Compound  System  Theory  Remark  Result
Si32P4O74 supercell representing PSG with Si/P = 8  reaction P=O + H2O → P(OH)-OH of one molecule with one P=O bond, at one 1.46 Å bond picked as typical, with the attacked P bonded to 4 O, and the double bond's O to 1 P  r²SCAN+rVV10  the glass is a bond-switching model  ΔE_ZPE (free gas + empty glass → pre-reactive complex) 0.10 eV; change in zero-point energy from the isolated gas molecule and empty glass to the transition state 0.00 eV; zero-point energy correction to the reaction energy (relative to the free gas and the empty glass) 0.14 eV
porous organosilica glass (SiCOH) with Me/Si = 2/3 (simulation cell: Si27C18O45H54)  reaction Si-O + HBr → Si-Br + H-O of one molecule with one Si-O bond, one representative site, d(Si–O) = 1.61 Å, ∠Si–O–Si = 143°, attacked Si bound to 4 O, leaving O to 2 Si  r²SCAN+rVV10  the glass is a bond-switching model  ΔE_ZPE (free gas + empty glass → pre-reactive complex) 0.04 eV; zero-point energy correction to the reaction energy (relative to the free gas and the empty glass) 0.13 eV